First-principles data

* WSSe, ultrathin sheet: GGA-PBEsol lattice parameter a 3.207 Å, z_max − z_min of the atomic positions 3.243 Å
* zinc blende HgSe (F-43m), point defect Al_Hg, 12.5% Al: GGA-PBEsol lattice parameter a 6.110 Å, average distance from the dopant site to its 4 nearest neighbors 2.471 Å, volumetric strain based on volume per atom -1.117 %
* Mo3Se4 (R-3m): PBE+D3(BJ) lattice parameter a 3.125 Å, lattice constant c 43.66 Å, mass density 8.146 g/cm³, nearest-neighbor distance averaged over all atoms 2.534 Å, average interlayer spacing 14.55 Å; vs expt.: Mo3Se4 (rhombohedral Chevrel phase, R-3): density = 6.81 g/cm³
* ZrHf4CN4 (Cm): GGA-PBEsol lattice parameter a 5.549 Å, unit-cell parameter b 3.204 Å, lattice constant c 13.19 Å